otherwise clean Si(001)-2×1, with its top two layers of Ge, reaction H* + H* → H2(g) (recombinative desorption) at neighbouring atoms of two dimers in one row (Ge-H and Ge-H), 2.36 nm² surface cell by transition-state theory on rev-vdW-DF2//r2SCAN+rVV10 (remark: r2SCAN+rVV10 missed its lab check on barriers; the reference surface relaxed to a lower form) => log10 of the rate constant in s⁻¹ at 400 °C 5.1, log10 of the rate constant in s⁻¹ at 600 °C 7.0, log10 of the rate constant in s⁻¹ at 800 °C 8.2, log10 of the rate constant in s⁻¹ at 1000 °C 9.0
amorphous HfO2 surface bearing 6.7 OH groups per nm², reaction O-H* + Ta(NMe2)5 → O-Ta(NMe2)4* + HNMe2 (first ligand exchange), 1.19 nm² surface cell by transition-state theory on r2SCAN+rVV10 (remark: this method missed its lab check on barriers; a barrierless path may exist; a more strongly bound state lies off this path; one patch of a glass that a learned potential made) => log10 k_ads→TS (k in s⁻¹) at 100 °C 10.8, log10 k_ads→TS (k in s⁻¹) at 200 °C 11.0, log10 k_ads→TS (k in s⁻¹) at 300 °C 11.1, log10 k_ads→TS (k in s⁻¹) at 400 °C 11.2
otherwise clean GaN(11-20), reaction OH* → O* + H* (decomposition of an adsorbed fragment; the group's H moves to a surface N atom that is three or more bonds from its site, and its O atom bonds to a surface Ga atom that is two bonds from its site) at two bonded surface atoms (Ga-OH and N-H), 1.14 nm² supercell by transition-state theory on rev-vdW-DF2//r2SCAN+rVV10 (remark: r2SCAN+rVV10 missed its lab check on barriers) => log10 of the rate constant of crossing the barrier in s⁻¹ (from the start of the path, 700 °C) 6.4, log10 of the rate constant of crossing the barrier in s⁻¹ (from the start of the path, 900 °C) 7.4, log10 of the rate constant of crossing the barrier in s⁻¹ (from the start of the path, 1100 °C) 8.2
H-terminated Si(100)-(2×1) with one H per dimer atom, reaction Si-H* + SiH2I2 → Si-SiH2I* + HI (ligand exchange on a hydrogen-ended surface), 1.18 nm² surface cell by transition-state theory on HSE06-D3(BJ)//r2SCAN+rVV10 (remark: not checked against measurements) => log10 k_ads→TS (k in s⁻¹) at 300 °C 0.7, log10 k_ads→TS (k in s⁻¹) at 400 °C 2.5
a-SiO2 with Si-CH3 species at an areal density of 4.1 nm⁻², etch step (*O)2Si(CH3)2 + HF(g) + HF(g) → (*O)2SiF(CH3) + CH4(g) + HF(g) (HF replacing CH3, with a second HF as the proton's relay), attack on the 1.85 Å bond of the Si with pre-reaction bonds to O (1.64, 1.65 Å) and C (1.84, 1.85 Å), in a cell of 1.45 nm² by transition-state theory on HSE06-D3(BJ)//r2SCAN+rVV10 (remark: r2SCAN+rVV10 missed its lab check on barriers; may include the release of crowding strain; one patch of a glass that a learned potential made; one site of one small amorphous model) => log10 of the elementary-step rate constant in s⁻¹ from the adsorbed state at T = 25 °C -23.3, log10 of the elementary-step rate constant in s⁻¹ from the adsorbed state at T = 250 °C -8.3, log10 of the elementary-step rate constant in s⁻¹ from the adsorbed state at T = 600 °C -0.4
Ge(100)-(2×1), with one Cl on each dimer atom, etch step (*Ge)GeCl3 → *GeCl + GeCl2(g) (GeCl2 leaving; once the site has reacted with 2 HCl), 1.28 nm² cell by transition-state theory on RPBE//r2SCAN+rVV10 (remark: r2SCAN+rVV10 missed its lab check on barriers; includes the strain of a crowded layer) => log10 of the rate constant for crossing the barrier (in s⁻¹) at 25 °C 0.1, log10 of the rate constant for crossing the barrier (in s⁻¹) at 250 °C 5.8, log10 of the rate constant for crossing the barrier (in s⁻¹) at 600 °C 8.8
chlorine-covered silicon (001) 2×1 surface, reaction C (second layer) + Si (top layer) → C (top layer) + Si (second layer) (direct exchange between the top two layers; the two bonded atoms swap places directly, with no adatom or vacancy to help), 2.36 nm² surface cell by transition-state theory on HSE06-D3(BJ)//r2SCAN+rVV10 (remark: not checked against measurements) => log10 of the rate constant in s⁻¹ at 400 °C -10.6, log10 of the rate constant in s⁻¹ at 600 °C -5.1, log10 of the rate constant in s⁻¹ at 800 °C -1.6, log10 of the rate constant in s⁻¹ at 1000 °C 0.8
(110) NiAl with 1.1 Br nm⁻² on its terrace, etch step *AlBr + *Br → AlBr2(g) (the Al is an adatom, and takes Br from the terrace), 0.92 nm² surface cell by transition-state theory on RPBE//r2SCAN+rVV10 (remark: not checked against measurements; a higher saddle may lie on the way; the products lie above the transition state) => log10 of the rate constant for crossing the barrier (in s⁻¹) at 25 °C 11.3, log10 of the rate constant for crossing the barrier (in s⁻¹) at 250 °C 11.8, log10 of the rate constant for crossing the barrier (in s⁻¹) at 600 °C 12.1
unpassivated Ru(0001) surface, reaction Ti(NMe2)3* → Ti(NMe2)2* + NMe2* (further dissociation; following Ti(NMe2)4 → Ti(NMe2)3* + NMe2*; the grafted Ti is bonded to three Ru of the surface), 1.01 nm² surface cell by transition-state theory on rev-vdW-DF2//r2SCAN+rVV10 (remark: not checked against measurements) => log10 of the rate constant in s⁻¹ at 100 °C 4.3, log10 of the rate constant in s⁻¹ at 200 °C 6.1, log10 of the rate constant in s⁻¹ at 300 °C 7.3, log10 of the rate constant in s⁻¹ at 400 °C 8.2
otherwise clean Ge(001)-2x1, the first atom's dimer partner being one B atom, reaction H* + H* → H2(g) (recombinative desorption) at neighbouring atoms of two dimers in one row (Ge-H and Ge-H), 2.56 nm² surface cell by transition-state theory on RPBE//r2SCAN+rVV10 (remark: r2SCAN+rVV10 missed its lab check on barriers) => log10 of the rate constant in s⁻¹ at 300 °C 2.2, log10 of the rate constant in s⁻¹ at 400 °C 3.8, log10 of the rate constant in s⁻¹ at 500 °C 5.1
β-phase Si3N4(0001) with surface group densities of 6.0 nm⁻² (NH2) and 6.0 nm⁻² (NH), reaction N-H* + SiMe2(NMe2)2 → N-SiMe(NMe2)2* + CH4 (first ligand exchange), 1.50 nm² surface cell by transition-state theory on r2SCAN+rVV10 (remark: this method missed its lab check on barriers) => log10 k_ads→TS (k in s⁻¹) at 100 °C -22.9, log10 k_ads→TS (k in s⁻¹) at 200 °C -15.5, log10 k_ads→TS (k in s⁻¹) at 300 °C -10.8, log10 k_ads→TS (k in s⁻¹) at 400 °C -7.4
otherwise H-saturated Si(001)(2×1), reaction SiH2Cl2(g) → SiH2Cl* + Cl* (dissociative adsorption; SiH2Cl goes to the Sn atom and Cl to the Si atom) at the two atoms of one dimer (bare Si and bare Sn), 2.36 nm² surface cell by transition-state theory on HSE06-D3(BJ)//r2SCAN+rVV10 with a ωB97M-V cluster correction (remark: r2SCAN+rVV10 missed its lab check on barriers; a barrierless path may exist) => log10 k_ads→TS (k in s⁻¹) at 800 °C 9.6, log10 k_ads→TS (k in s⁻¹) at 1000 °C 10.0
unpassivated Mo(110) surface, reaction NH2* → NH* + H* (ligand's decomposition on a metal; following NH3 → NH2* + H), 1.12 nm² surface cell by transition-state theory on RPBE//r2SCAN+rVV10 => log10 of the rate constant in s⁻¹ at 100 °C 6.7, log10 of the rate constant in s⁻¹ at 200 °C 8.0, log10 of the rate constant in s⁻¹ at 300 °C 8.9, log10 of the rate constant in s⁻¹ at 400 °C 9.5
amorphous InGaZnO4 surface bearing 6.9 OH groups per nm², reaction O-AlCl2* + H2O → O-AlCl(OH)* + HCl (co-reactant's ligand exchange; following O-H* + AlCl3 → O-AlCl2* + HCl; the grafted Al is bonded to one O and one OH of the surface), 1.16 nm² surface cell by transition-state theory on HSE06-D3(BJ)//r2SCAN+rVV10 (remark: r2SCAN+rVV10 missed its lab check on barriers; a higher saddle may lie on the way; one patch of a glass that a learned potential made; the barrier may be largely the molecule's release from another site; the products lie above the transition state) => log10 k_ads→TS (k in s⁻¹) at 300 °C 5.1, log10 k_ads→TS (k in s⁻¹) at 400 °C 6.2
Al(111) with 3.6 F per nm² on its terrace, etch step *AlF + *F → AlF2(g) (the Al is an adatom, and takes F from the terrace), 1.10 nm² cell by transition-state theory on r2SCAN+rVV10 (remark: not checked against measurements; a lower path may exist; the products lie above the transition state; the saddle may be that of another motion) => log10 of the rate constant for crossing the barrier (in s⁻¹) at 25 °C 10.0, log10 of the rate constant for crossing the barrier (in s⁻¹) at 250 °C 11.3, log10 of the rate constant for crossing the barrier (in s⁻¹) at 600 °C 12.0
hydroxylated monoclinic-phase ZrO2 (-111), bridging OH site density 4.5 per nm², reaction O-H* + TiCl4 → O-TiCl3* + HCl (first ligand exchange), 1.33 nm² surface cell by transition-state theory on ωB97M-V//r2SCAN+rVV10 (remark: r2SCAN+rVV10 missed its lab check on barriers) => log10 k_ads→TS (k in s⁻¹) at 100 °C -0.4, log10 k_ads→TS (k in s⁻¹) at 200 °C 2.3, log10 k_ads→TS (k in s⁻¹) at 300 °C 4.1, log10 k_ads→TS (k in s⁻¹) at 400 °C 5.3
Ir(111) with a terrace F coverage of 3.9 nm⁻², etch step *IrF3 + *F → IrF4(g) (the Ir is an adatom, and takes F from the terrace), 1.02 nm² surface cell by transition-state theory on r2SCAN+rVV10 (remark: not checked against measurements; a higher saddle may lie on the way; a structure isn't fully relaxed; the products lie above the transition state) => log10 of the rate constant for crossing the barrier (in s⁻¹) at 25 °C -0.5, log10 of the rate constant for crossing the barrier (in s⁻¹) at 250 °C 5.1, log10 of the rate constant for crossing the barrier (in s⁻¹) at 600 °C 8.0